Cs3K2AgSb2 in R-3m, -3.6% biaxial strain in the (10-10) plane, other dimensions held; r²SCAN; total energy per atom referenced to zero strain 15.75 meV per atom; average of the two in-plane principal stresses (tension taken as positive) -1.758 GPa
PdCu2Al3 in P4/mmm, -1.6% biaxial strain in the (001) plane; r2SCAN-L (remark: doubtful); total energy per atom referenced to zero strain 1.551 meV per atom
trigonal Ti$_3$W$_3$Al$_2$C$_4$ in P3m1, no. 156, +1.6% uniaxial deformation along [0001]; MACE-MPA-0 (machine-learned potential); total energy per atom referenced to zero strain 3.495 meV per atom; σ (uniaxial, tension positive) 5.753 GPa
TiSiC2 in P63mc, +1.5% uniaxial strain along [11-20], other dimensions held; MACE-MPA-0 (machine-learned potential); total energy per atom referenced to zero strain 2.237 meV per atom; σ (uniaxial, tension positive) 4.001 GPa
hexagonal Hf$_5$Ge$_3$ in P6$_3$/mcm, no. 193, -1.5% (0001) biaxial strain, out-of-plane dimension fixed; PET-OMat-S (machine-learned potential); total energy per atom referenced to zero strain 9.633 meV per atom; average of the two in-plane principal stresses (tension taken as positive) -5.589 GPa
tetragonal RhCo$_3$Ag$_3$Cu in P-4m2, no. 115, -2.25% (110) biaxial strain; GGA-PBEsol (remark: doubtful); total energy per atom referenced to zero strain 11.61 meV per atom
anatase titanium(IV) oxide, -1.5% uniaxial deformation along [100]; rigid-ion Morse (force field); total energy per atom referenced to zero strain 2.000 meV per atom; σ (uniaxial, tension positive) -3.758 GPa
Ca2ZnNSb in P21/m, -1% biaxial strain in the (100) plane; PET-OMAD-S (machine-learned potential); total energy per atom referenced to zero strain 1.400 meV per atom; average of the two in-plane principal stresses (tension taken as positive) -1.062 GPa
orthorhombic TiTaIrNi$_5$ in Pmm2, no. 25, -0.5% (010) biaxial strain; PET-OMat-S (machine-learned potential); total energy per atom referenced to zero strain 0.688 meV per atom; average of the two in-plane principal stresses (tension taken as positive) -1.753 GPa
tetragonal La$_2$Ir$_4$GeSi$_3$ in P-4m2, no. 115, -3.6% (001) biaxial strain, out-of-plane dimension fixed; N12; total energy per atom referenced to zero strain 64.12 meV per atom; average of the two in-plane principal stresses (tension taken as positive) -17.59 GPa
cubic ordered Nb$_3$In$_{0.5}$Ga$_{0.5}$ in Pm-3, no. 200, +1.2% uniaxial deformation along [111]; PET-OMAD-S (machine-learned potential); total energy per atom referenced to zero strain 0.681 meV per atom; σ (uniaxial, tension positive) 0.983 GPa
orthorhombic NiPdIn$_2$ in Pmm2, no. 25, +1% (001) biaxial strain; MACE-MPA-0 (machine-learned potential); total energy per atom referenced to zero strain 1.654 meV per atom; average of the two in-plane principal stresses (tension taken as positive) 1.539 GPa
trigonal CoPt$_2$Ni$_9$ in P-3m1, no. 164, +0.5% (0001) biaxial strain; EAM (force field); total energy per atom referenced to zero strain 0.656 meV per atom; average of the two in-plane principal stresses (tension taken as positive) 1.847 GPa
cubic Li$_2$ZnTi$_3$O$_8$ in P2$_1$3, no. 198, +1.6% (001) biaxial strain, out-of-plane dimension fixed; rigid-ion Morse (force field); total energy per atom referenced to zero strain 4.822 meV per atom; average of the two in-plane principal stresses (tension taken as positive) 4.357 GPa
RuAsSe in P21, +2% biaxial strain in the (001) plane; r²SCAN; total energy per atom referenced to zero strain 14.16 meV per atom; average of the two in-plane principal stresses (tension taken as positive) 6.271 GPa
double perovskite NaLa$_2$TaO$_6$, +1.6% (100) biaxial strain; PET-OMat-S (machine-learned potential); total energy per atom referenced to zero strain 4.322 meV per atom; average of the two in-plane principal stresses (tension taken as positive) 2.893 GPa
trigonal CV$_2$ in P-3m1, no. 164, -2% (11-20) biaxial strain; GFN1-xTB (tight binding); total energy per atom referenced to zero strain 2.839 meV per atom; average of the two in-plane principal stresses (tension taken as positive) -5.101 GPa
monoclinic Cu$_4$Ag$_2$PdIn$_3$Sn$_2$ in Pm, no. 6, +2% uniaxial deformation along [001]; PET-MAD-S 1.6 (machine-learned potential); total energy per atom referenced to zero strain 1.445 meV per atom; σ (uniaxial, tension positive) 1.246 GPa
Cu3Ni3Sn2 in Pm, -2.4% biaxial strain in the (010) plane; PET-MAD-S 1.6 (machine-learned potential); total energy per atom referenced to zero strain 12.32 meV per atom; average of the two in-plane principal stresses (tension taken as positive) -6.619 GPa
rhombohedral Y$_5$N in R-3m, no. 166, -1.5% uniaxial deformation along [1-100]; PET-OMAD-S (machine-learned potential); total energy per atom referenced to zero strain 1.671 meV per atom; σ (uniaxial, tension positive) -1.404 GPa
orthorhombic Ti$_3$TaCo$_4$Al$_4$ in Pmm2, no. 25, +0.5% (001) biaxial strain; EAM (force field) (remark: doubtful: it relaxed to a cell whose proportions differ from the given one's by over 8%); total energy per atom referenced to zero strain 0.222 meV per atom; average of the two in-plane principal stresses (tension taken as positive) 0.471 GPa
titanite-type CaGe2O5 in C2/c, -2.4% biaxial strain in the (100) plane; PET-OMat-S+D3(BJ) (machine-learned potential); total energy per atom referenced to zero strain 13.48 meV per atom; average of the two in-plane principal stresses (tension taken as positive) -8.056 GPa
rhombohedral KNaSrCaI$_6$ in R3, no. 146, +2% uniaxial deformation along [11-20]; SevenNet-l3i5 (machine-learned potential); total energy per atom referenced to zero strain 0.561 meV per atom; σ (uniaxial, tension positive) 0.200 GPa
triclinic SiGe$_3$N$_4$O$_2$ in P1, no. 1, +4.5% (001) biaxial strain, out-of-plane dimension fixed; HSE (remark: doubtful: two programs disagree under PBEsol); total energy per atom referenced to zero strain 48.30 meV per atom